First-principles data

According to rVV10, ZrPtS2Se2 (C2/m, monoclinic) has a formation energy from the elements of -0.83 eV per atom. At the DFT-HSE06 level, NaLiZnPbSe4 (Pc, monoclinic) shows a formation energy from the elements of -0.78 eV per atom. At the BEEF-vdW level, SrAgO2 (P4/mmm) shows a formation energy from the elements of -1.56 eV per atom. According to WC, YPd2Al (P63/mmc, hexagonal) (remark: doubtful: it includes the strain energy of another functional's geometry) has a formation energy from the elements of -0.95 eV per atom. According to DFT-r2SCAN, CuGaAl (F-43m, cubic) has a formation energy from the elements of -0.17 eV per atom. According to DFT-r2SCAN, HfNb3PtIn (P1, triclinic) has a formation energy from the elements of -0.30 eV per atom. At the DFT-r2SCAN level, Hf3TaPd2 (P4mm) shows a formation energy from the elements of -0.41 eV per atom. According to PET-MAD-S 1.6 (machine-learned potential), Cd4SeTe3 (P-4m2) has a formation energy from the elements of -0.62 eV per atom. At the DFT-r2SCAN level, Zn3InSnSe2 (R-3m, rhombohedral) shows a formation energy from the elements of -0.09 eV per atom. According to GAM, HfZrSn2S8 (I-4m2, tetragonal) has a formation energy from the elements of -0.53 eV per atom. According to DFT-r2SCAN, YZrAl4 (F-43m, cubic) has a formation energy from the elements of -0.58 eV per atom. According to r2SCAN+rVV10, Pb3Te4 (R-3m, rhombohedral) has a formation energy from the elements of -0.29 eV per atom. At the DFT-r2SCAN level, W2TiMoTe8 (Pmm2, orthorhombic) (remark: doubtful: it includes the strain energy of another functional's geometry) shows a formation energy from the elements of -0.26 eV per atom. According to DFT-r2SCAN, B4NP2As (Pmm2, orthorhombic) has a formation energy from the elements of -0.19 eV per atom. At the DFT-HSE06 level, Cs2TeS2 (Cmc21, orthorhombic) shows a formation energy from the elements of -0.92 eV per atom. According to MS-B86bl, Al4As3Sb (P-4m2, tetragonal) has a formation energy from the elements of -0.43 eV per atom. According to DFT-PBEsol, FeRu3Pt4 (I4/mmm, tetragonal) (remark: not the ground state; doubtful) has a formation energy from the elements of 0.01 eV per atom. According to DFT (LDA), InGa2AlP4 (Cm) (remark: doubtful: it includes the strain energy of another functional's geometry) has a formation energy from the elements of -0.39 eV per atom. At the PET-OMAD-S (machine-learned potential) level, KIrS2 (R3m, rhombohedral) shows a formation energy from the elements of -0.78 eV per atom. According to DFT-PBEsol, LaPtGe2As (I4mm) has a formation energy from the elements of -0.77 eV per atom. According to r2SCAN+rVV10, Al4Sb3As (R-3m) has a formation energy from the elements of -0.03 eV per atom. At the MACE-MPA-0 (machine-learned potential) level, NbMoVCrC2 (P4mm, tetragonal) shows a formation energy from the elements of -0.26 eV per atom. At the MS1 level, PdPtAg10 (C2/m) shows a formation energy from the elements of -0.01 eV per atom. At the PET-OMAD-S (machine-learned potential) level, In4AlAs2Sb3 (Imm2, orthorhombic) shows a formation energy from the elements of -0.13 eV per atom. According to r2SCAN+SOC, Pd2AuCu3 (P4/mmm) has a formation energy from the elements of -0.13 eV per atom. At the TM level, LaAuZn (P-6m2) shows a formation energy from the elements of -0.57 eV per atom. At the DFT-PBEsol level, CuTi2Sb2P (Cm, monoclinic) shows a formation energy from the elements of -0.40 eV per atom. According to PET-OMAD-S (machine-learned potential), SnCd5S2Te4 (Cm) has a formation energy from the elements of -0.33 eV per atom. According to MACE-MPA-0 (machine-learned potential), MoW2H3 (Cmcm, orthorhombic) has a formation energy from the elements of 0.06 eV per atom. At the MACE-MPA-0 (machine-learned potential) level, NaAgS (P4/nmm, tetragonal) shows a formation energy from the elements of -0.61 eV per atom. According to DFT-HSE06, Ba2SnNbO6 (Fm-3m, cubic) (remark: doubtful: it includes the strain energy of another functional's geometry) has a formation energy from the elements of -2.56 eV per atom. At the mBEEF level, ZrSnS3Se (C2/m) (remark: doubtful: it includes the strain energy of another functional's geometry) shows a formation energy from the elements of -0.96 eV per atom.